Calculated properties

Compound & Symmetry & Case & Functional & Remark & Result \\
\hline
Ru & #194 & in shear on (0001) along [2-1-10], other stresses relaxed & DFT-PBEsol & the same calculation in r2SCAN missed its lab check; in r2SCAN an instability sets in before the peak & ideal shear strength (first maximum of the true stress) 20.5 GPa \\
TaAl3 & I4/mmm & D022 structure, in shear on (001) along [110], other stresses relaxed & RPBE & the same calculation in r2SCAN missed its lab check; in r2SCAN an instability sets in before the peak & ideal shear strength (first maximum of the true stress) 14.8 GPa \\
Ge & #227 & ordered alloy with C substituting for 1 of 16 Ge atoms, neutral Ge15C cell of symmetry F-43m, in shear on (111) along [11-2], other stresses relaxed & HSE06 on r²SCAN geometries & not checked against measurements; a rough estimate, from a coarse k-mesh; earlier instabilities weren't tested & theoretical strength in shear τth (estimated at the strain of the r²SCAN stress peak) 6.33 GPa \\
Ga1 Sb1 & #216 & in shear on (001) along [110], other stresses relaxed & DFT-PBEsol & the same calculation in r2SCAN missed its lab check & ideal shear strength (first maximum of the true stress) 6.56 GPa \\
Al3 Ir1 & #194 & Na3As-type structure, in shear on (01-10) along [2-1-10], other stresses relaxed & DFT-r2SCAN & this method missed its lab check; the crystal gives way abruptly & ideal shear strength (first maximum of the true stress) 11.5 GPa \\
AlAs & F-43m & under a constant hydrostatic pressure of 4 GPa, in shear on (111) along [11-2], other stresses relaxed, stress and strain counted from the hydrostatic state & DFT-PBEsol & not checked against measurements & ideal shear strength (first maximum of the true stress) 3.97 GPa; engineering shear strain γ at the ideal shear strength 28 % \\